Calculated properties

Compound, Space group, Method, avg. Bader vol. (Mn) [Å3], avg. Bader vol. (Sb) [Å3], avg. Bader vol. (O) [Å3]
tetragonal MnSb₂O₄, #135, r2SCAN+U, 9.6, 23.9, 14.5